Zr2GaC (space group P63/mmc), Cr in dilute solid solution / LDA / heat of solution of chromium on the zirconium sublattice: 1.01 eV / Zr-site substitutional solution enthalpy of Cr at solute saturation: 1.01 eV / change in supercell volume on replacing one zirconium atom with chromium: -10.4 Å3